DFT results

rev-vdW-DF2 predicts that an adlayer of CN on Mo(110) (1.12 nm² cell) has a work function for an areal density of 6.2 adsorbates per nm² of 5.29 eV, an adsorbate Bader charge, averaged over the adlayer, at 6.2 adsorbates/nm² of -1.19 e, a work function for an areal density of 7.1 adsorbates per nm² of 5.31 eV and an adsorbate Bader charge, averaged over the adlayer, at 7.1 adsorbates/nm² of -1.16 e.
harmonic transition-state theory on r²SCAN+rVV10//rev-vdW-DF2 predicts that the reaction SiH4* → SiH3* + H* on Rh(111) precovered with 4.0 Cl per nm² (1.01 nm² cell) (remark: the same calculation in rev-vdW-DF2 missed its lab check on clean surfaces' barriers; any barrier to entering the layer is left out; no saddle was found on the path; the slab's lower magnetic state isn't used; further bonds break past the saddle) has a log10 of the reactive uptake coefficient at 300 °C, excluding site blocking by the layer of 0.0.
r²SCAN ΔSCF on r²SCAN+rVV10 geometries predicts that a Cl atom (in Cl2Si; bonded to Si) of reacted Si2Cl6 (split into Cl2Si (on Ir), Cl3Si (on Ir) and Cl (on Ir)) on adsorbate-free Ir (111) facet (coverage 0.98 × 10¹⁴ cm⁻²) (remark: its lab check passed, but had no case like this; other products may be lower) has a Cl 2p3/2 binding energy (referenced to the Fermi level, calibrated to one measured line) of 198.83 eV.
optB88-vdW//rev-vdW-DF2 predicts that the dissociation of adsorbed CH3C(CH2)CH3 into adsorbed CH3C(CH2)CH2 and adsorbed H on the Ru/Si-terminated (110) surface of CsCl-type RuSi (remark: not checked against measurements) has a reaction energy with each species adsorbed separately of 0.18 eV.
HISS gives a single F-for-O substitution in an amorphous oxide with cation composition In:Ga:Zn = 3:1:1 (O position with first-shell In at 2.03, 2.06, 2.09 Å in the undefected host, E_F at the CB minimum, (1/2)F2 and (1/2)O2 as energy references) (remark: a learned potential made the glass; not checked against measurements; one site in one model) a defect formation energy E^f[X^q] for q = +1 of -1.28 eV.
LAK gives AgCd (space group Pm-3m) (remark: not checked against measurements; the lattice has imaginary phonons at 295 K in one or more functionals) a ballistic conductance per unit area across the (001) plane of 0.822 ×10¹⁵ S/m², a ballistic conductance per unit area across the (110) plane of 0.801 ×10¹⁵ S/m², a ballistic conductance per unit area across the (111) plane of 0.851 ×10¹⁵ S/m² and a ballistic conductance per area, mean over all planes of 0.822 ×10¹⁵ S/m².
ωB97M-V//ωB97X-D3(BJ) predicts that the gas-phase dissociative ionization e⁻ + BF3(py) → BF2(py)⁺ + F + 2 e⁻ (py: pyridine) (remark: not checked against measurements) has a thermodynamic threshold (T = 0 K) of 11.71 eV.
r²SCAN with HSE06 band edges predicts that Sb on C's site in C (space group Fd-3m) (in the growth that favours it most, with chemical potentials relative to the elements of 0 eV for Sb and 0.12 eV for C) (remark: not converged with the cell's size; not checked against measurements) has an E_form at the VBM (q = +1) of 12.39 eV, an E_form at the VBM (q = 0) of 17.45 eV and a ΔH_f (E_F = E_VBM + E_g/2) of 15.04 eV.
rev-vdW-DF2//PBE0-D3(BJ) gives the gas-phase reaction RhCl(CO)2 → RhCl(CO) + CO (remark: not checked against measurements; spin-orbit coupling is treated only roughly) a heat of reaction, ΔH, at 298 K of 259.4 kJ mol⁻¹.
r²SCAN+rVV10 gives YAP (yttrium orthoaluminate) (remark: this method missed its lab check) a calculated E_gap of 6.24 eV.
ωB97M-V/SMD//B3LYP-D4 with no outer waters predicts that [Ni(NH3)3(H2O)3]2+ (solvent: water) (six-coordinate octahedral, total spin 1) has a Ni–N(NH₃) WBI of 0.23 and a Ni–OH2 Wiberg bond index of 0.13.
ωB97M-V//ωB97X-D3(BJ) predicts that the gas-phase dissociation SiCl3(Me-amd)⁻ → SiCl3⁻ + Me-amd (Me-amd: N,N'-dimethylacetamidinato) (remark: not checked against measurements) has a dissociation energy at 0 K of 1.69 eV.
ωB97M-V//ωB97X-D3(BJ) predicts that the gas-phase dissociation ZnEtCl⁺ → ZnEt⁺ + Cl (remark: not checked against measurements) has a dissociation energy at 0 K of 2.11 eV.
optB86b-vdW gives a parallel bilayer of HfS2 on H-MoTe2 in AbA AbC stacking (bottom-up stacking notation, uppercase anions, strained into a commensurate 1×1 cell) (remark: not checked against measurements; rough, as the gap is nearly or fully closed; sensitive to the choice of valence shells) a stacking energy referenced to AbA BcA of 81.56 meV per unit cell and a distance from the top atomic plane of the lower layer to the bottom atomic plane of the upper layer of 3.744 angstrom.
DFT-r2SCAN predicts that In2O3 (Ia-3) with Sc on 6.25% of the In sites (1.9×10²¹ cm⁻³) (periodic array of neutral dopants, site beside 6 O, at the undoped r2SCAN lattice, site symmetry 2, no spin-orbit coupling) (remark: not checked against measurements; another form is close in energy, and other methods may prefer it) has a conduction electron group velocity as a fraction of the undoped band's at the filling level for one electron per dopant atom, corrected for folding by the dopant superlattice of 0.97, a conduction-band unfolding weight at the nominal Fermi energy for one electron per impurity of 95 %, a Sc-projected weight of the conduction band at the E_F expected for one electron per dopant of 1.4 % and a projected weight of the undoped conduction band on the atom to be replaced, at the level one electron per dopant would reach of 3.4 %.
r²SCAN+rVV10 with PBEsol's Born charges and ε∞ predicts that perovskite-type SmScO3 (Pnma, relaxed to zero stress, pseudocubic a ≤ b ≤ c, monodomain, T = 0 K, strain held fixed) has a min. principal dielectric constant (static) of 21.7, a second-largest eigenvalue of the total (electronic + ionic) dielectric tensor of 24.8 and a largest principal static dielectric constant of 25.4.
r²SCAN+rVV10 gives adsorbed PCl3 on a fluorinated monoclinic HfO2 (-111) surface carrying 18.3 F atoms per nm² (molecularly adsorbed at 0.76 per nm²) (remark: not checked against measurements; the surface is metastable, as it has a lower form) an adsorption energy (negative if bound) of -0.56 eV.
DFT-HSE06 gives As on Si's site next to Mg on Si's site in alpha-quartz SiO2 (space group P3221) (charge 0, spin 1/2, about C1 symmetry, nucleus: As with 4 O at 1.62 to 1.70 Å, part of the defect, 4.19 Å from the atom with the most spin) (remark: HSE06, which gave the structure, may spread the hole too far; the isotropic part lacks core polarization; in a test radical the isotropic part was over 25% off the all-electron value) a ⁷⁵As isotropic hyperfine coupling constant a_iso of -2.27 MHz and an axial hyperfine interaction parameter b for ⁷⁵As (where A∥ = a + 2b) of 0.12 MHz.
TASK on r²SCAN geometries gives ZnO (P63mc) with Sr on 6.25% of the Zn sites (2.6×10²¹ cm⁻³) (periodic array of neutral dopants, at the undoped r2SCAN lattice, no spin-orbit coupling) (remark: not checked against measurements) a calculated band gap E_g of the undoped host of 2.068 eV and a calculated bandgap from the top of the filled bands to the bottom of the empty bands in the doped cell, on the sampled k-mesh of 2.168 eV.
DFT-r2SCAN predicts that Hf0.5Zr0.5O2:Ti (Pca2₁, Ti on 6.25% of cation sites) (epitaxially strained to the (111) plane of the polar phase at -1% biaxial strain, in its own lowest-energy orientation, single Hf15Zr15Ti2O64 SQS) (remark: not checked against measurements) has a film energy relative to the polar orthorhombic phase (Pca2_1) film of 0.0 meV per formula unit.
r²SCAN+rVV10 gives the reaction MoCl5 → MoCl4* + Cl* on native cobalt oxide, modelled as wurtzite CoO(0001) with 5.7 bridging OH/nm² (1.40 nm² periodic slab model) (remark: not checked against measurements; its electronic state is in doubt; other bonds change too) an E(adsorbed products) − E(separated reactants), with the surface annealed of -4.38 eV.
HSE06 on r²SCAN+rVV10 geometries predicts that rutile-type TiO2 ((101) epilayer with -2% biaxial strain, sp. gr. P21/c) (remark: not checked against measurements) has a calculated E_gap of 3.42 eV.
HSE06 on r²SCAN+rVV10 geometries predicts that w-GaN:In with In at 25% of cation sites (stress-free, one Ga36In12N48 SQS, homogeneous ferroelectric reversal along the path through the layered-hexagonal nonpolar reference) has a calculated E_gap (at the transition state) of 2.09 eV.
DFT-r2SCAN gives the I2 stacking fault on (0001) in a random wurtzite Ga0.75Sc0.25N alloy (segregation-free) (remark: this method missed its lab check) a specific fault energy of 191 mJ/m².
RPBE on r²SCAN geometries predicts that vacancy-mediated migration of copper in molybdenum monocarbide (space group P-6m2) (replacing carbon, with a carbon-site vacancy as its partner) (remark: not checked against measurements) has an E_b(solute–vacancy), with E_b > 0 for attraction of 0.31 eV.
PBEsol on r²SCAN geometries predicts that magnesium impurity atoms dissolved in nickel monoaluminide (space group Pm-3m) (element-rich limits at μ_i = μ_i(pure element) or where a vacancy formation energy reaches zero, other compounds neglected) (remark: the same calculation in r2SCAN missed its lab check; this route is in doubt) has a Q (V_Ni mechanism, equilibrium, Ni-rich, from the most stable site) of 6.20 eV, an activation energy for Al-vacancy-mediated diffusion at equilibrium under Ni-rich conditions, referenced to the most stable site of 2.83 eV, an activation energy for Ni-vacancy-mediated diffusion at equilibrium under Al-rich conditions, referenced to the most stable site of 2.85 eV and a Q (V_Al mechanism, equilibrium, Al-rich, from the most stable site) of 3.95 eV.
PBEsol on r²SCAN geometries gives Si substituting for C at the (110) antiphase boundary in silicon carbide (space group F-43m) (after a lateral shift from the ideal structure, charge state 0) (remark: not checked against measurements; the reference site may not be converged) a ΔE_seg (site adjacent to the fault plane, nearest position, negative = segregation favored) of -2.387 eV.
r²SCAN with HSE06 band edges predicts that a substitutional chlorine impurity at the phosphorus site in c-boron phosphide has a (2+/1+) CTL above the VBM of 0.69 eV, a (2+/1+) CTL below the CBM of 1.27 eV, a (1+/0) CTL above the VBM of 1.47 eV and a (1+/0) CTL below the CBM of 0.50 eV.
r²SCAN+rVV10 predicts that SiMe3(NMe2) adsorbed on hydroxylated monoclinic ZrO2(-111), with 4.5 bridging OH per nm² (molecularly adsorbed at 0.75 per nm²) (remark: a bond of the surface opens) has a distortion energy of the surface on adsorption of 0.39 eV, a deformation energy of the adsorbate of 0.31 eV, an adsorbate-surface interaction energy relative to the deformed fragments of -1.67 eV and a ΔE_c,nl on adsorption (nonlocal dispersion term) of -0.59 eV.
DFT-r2SCAN gives a Zn atom (bonded to 4 O; 3.49 Å from the defect) at an O vacancy holding two H (charge 0; as two H on metals; the missing O was bonded to 1 In, 1 Ga and 2 Zn; nearest metals Ga at 1.8 Å, Zn at 1.8 Å, Zn at 2.5 Å, In at 2.9 Å and Zn at 3.5 Å) in amorphous In-Ga-Zn oxide (In:Ga:Zn = 1:3:6) (remark: not checked against measurements; a learned potential made the glass; includes a lasting rearrangement of the glass; with the core hole its sign may differ) an initial-state zinc 1s core-electron binding energy minus its mean value in the film without defects of 0.01 eV and an initial-state Zn 1s core-level shift (CLS) from the same atom's binding energy in the pristine structure of 0.09 eV.
CCSD(T)//ωB97X-D3(BJ) gives the gas-phase dissociative ionization e⁻ + GaMe2(NHMe) → GaMe2 + NHMe⁺ (rearranged) + 2 e⁻ (remark: not checked against measurements) a thermodynamic threshold (T = 0 K) of 9.75 eV.
rev-vdW-DF2 predicts that solid Fe(tBu-amd)2 (molecular crystal, space group Aea2, 2 formula units per primitive cell) has a calculated density of 1.156 g cm⁻³, a lattice constant along the shortest cell axis of 11.322 angstrom, a second-largest lattice constant of 13.521 angstrom, a largest lattice constant of 14.807 angstrom and a lowest zone-center optical phonon frequency of 36 cm-1.